Simulation summary

elementary step CCHCHC* + * → CHCHC* + C* on Rh(100)
functional: rev-vdW-DF2
carbon–carbon distance in the transition structure (bond being broken): 1.78 Å
transition-state imaginary-mode wavenumber with immobile slab atoms, sign dropped: 279 1/cm
Bader charge on the adsorbate in the transition state (net): -0.79 e
zero-point energy correction to the forward activation energy: -0.06 eV